Computed values

[MACE-MPA-0 (machine-learned potential)] tetragonal TiZr₂HfO₈ in #111: Zr₃TiO₈–Hf₃TiO₈ mixing energy (P4̄3m endmembers as reference) = 0.877 meV atom⁻¹